First-principles data

r2SCAN+rVV10 predicts that wurtzite AlN with 16.7% Mg and 16.7% Ti on the cation sublattice (film orientation (0001), biaxial strain -2%, one Al32Mg8Ti8N48 SQS, switching path: uniform, via layered hexagonal) has a volume per cation site (at the transition state) of 19.02 Å³, a c/a ratio (at the transition state) of 1.444 and a calculated band gap (at the transition state) of 0.71 eV. PBEsol (partly with r2SCAN force constants) + T-matrix and Boltzmann transport predicts that Cr at the Sn position (CrSn) in tetragonal rutile SnO2 (neutral defect with 2 unpaired electrons, concentration 1 × 10²⁰ cm⁻³, directionally averaged) (remark: the same calculation in r2SCAN missed its lab check; leaves out scattering by the defect's spin or reorientation; sensitive to a small gap between the defect's levels) has a lattice thermal conductivity at 300 K (with only the defect's mass change) of 34.7 W/(m K) and a lattice thermal conductivity at 300 K (with only the defect's force-constant change) of 33.5 W/(m K).